Computed values

thermal Co ALD on Co(0001) (Co(acac)2 + O$_2$), doses: 10 Pa for 2 s then 100 Pa for 10 s, with 5 s purges, acac: acetylacetonate / a mean-field microkinetic model on rev-vdW-DF2 (worse than guessing on published processes) (remark: this model missed its lab check; the growth of metal is probably false, as such processes give oxides; may miss an oxide, with no Hubbard U; the model has no sink for the precursor's carbon, so any that stays limits growth; saturation is unsure, as dense layers rebuild the surface; no growth of Co, with solid Co3O4 favoured; that may be false, as this functional puts deposition too far uphill) / net Co deposition per ALD cycle at 100 °C 0.00 atoms/nm² / net Co deposition per ALD cycle at 200 °C 0.00 atoms/nm²